DFT results

In<sub>6</sub>P<sub>5</sub>As (space group P-4m2, no. 115) was studied in GFN1-xTB (tight binding), where its C<sub>44</sub> equals 29.16 GPa, its Poisson's ratio (Voigt–Reuss–Hill average) equals 0.343, its Vickers hardness predicted by an empirical model equals 3.454 GPa, its longitudinal sound velocity v<sub>l</sub> (polycrystalline) equals 4.493 km/s, its transverse acoustic velocity v<sub>T</sub> in polycrystalline form equals 2.197 km/s and its Debye temperature Θ<sub>D</sub> from the average sound velocity equals 245.4 K. Within SevenNet-l3i5 (machine-learned potential), In2Ga3N5 (space group I-4m2) is found to have a C<sub>44</sub> of 94.35 GPa, a Poisson's ratio (Voigt–Reuss–Hill average) of 0.304, a Vickers hardness predicted by an empirical model of 10.41 GPa, a longitudinal sound velocity v<sub>l</sub> (polycrystalline) of 6.237 km/s, a transverse acoustic velocity v<sub>T</sub> in polycrystalline form of 3.307 km/s and a Debye temperature Θ<sub>D</sub> from the average sound velocity of 463.2 K. La<sub>2</sub>Ru<sub>3</sub>Pt (space group R-3m, no. 166) was studied in SevenNet-l3i5 (machine-learned potential), where its C<sub>44</sub> equals 22.75 GPa, its Poisson's ratio (Voigt–Reuss–Hill average) equals 0.452, its longitudinal sound velocity v<sub>l</sub> (polycrystalline) equals 3.715 km/s, its transverse acoustic velocity v<sub>T</sub> in polycrystalline form equals 1.096 km/s and its Debye temperature Θ<sub>D</sub> from the average sound velocity equals 137.9 K. Within SevenNet-0 (machine-learned potential), PbTiTeO<sub>6</sub> (space group P312, no. 149) is found to have a C<sub>44</sub> of 30.36 GPa, a Poisson's ratio (Voigt–Reuss–Hill average) of 0.314, a longitudinal sound velocity v<sub>l</sub> (polycrystalline) of 4.670 km/s, a transverse acoustic velocity v<sub>T</sub> in polycrystalline form of 2.430 km/s and a Debye temperature Θ<sub>D</sub> from the average sound velocity of 331.6 K. Within DFT-PBEsol, InGaSb<sub>2</sub> (space group P3m1, no. 156) is found to have a C<sub>44</sub> of 19.85 GPa, a Poisson's ratio (Voigt–Reuss–Hill average) of 0.277, a Vickers hardness predicted by an empirical model of 3.647 GPa, a longitudinal sound velocity v<sub>l</sub> (polycrystalline) of 3.727 km/s, a transverse acoustic velocity v<sub>T</sub> in polycrystalline form of 2.071 km/s and a Debye temperature Θ<sub>D</sub> from the average sound velocity of 217.3 K. Within DFT-PBEsol, LiPtGa<sub>2</sub> (space group Fm-3m, no. 225) is found to have a C<sub>44</sub> of 71.91 GPa and a Poisson's ratio (Voigt–Reuss–Hill average) of 0.359. Hf<sub>2</sub>SnS<sub>4</sub>Se<sub>2</sub> (space group P-3m1, no. 164) was studied in MACE-MPA-0+D3(BJ) (machine-learned potential), where its C<sub>44</sub> equals 7.48 GPa and its Poisson's ratio (Voigt–Reuss–Hill average) equals 0.240. Within MACE-MPA-0+D3(BJ) (machine-learned potential), La<sub>2</sub>PdZnO<sub>6</sub> (space group R-3, no. 148) is found to have a C<sub>44</sub> of 57.81 GPa, a Poisson's ratio (Voigt–Reuss–Hill average) of 0.352, a longitudinal sound velocity v<sub>l</sub> (polycrystalline) of 5.565 km/s, a transverse acoustic velocity v<sub>T</sub> in polycrystalline form of 2.660 km/s and a Debye temperature Θ<sub>D</sub> from the average sound velocity of 384.1 K.